[r²SCAN+rVV10 with HSE06 band edges] CaFI/BiClTe heterobilayer: Ec(top layer) - Ec(bottom layer) = 2.62 eV
[r²SCAN+rVV10 with HSE06 band edges] In2Se3-oct on PtTeS: Ec(top layer) - Ec(bottom layer) = -0.208 eV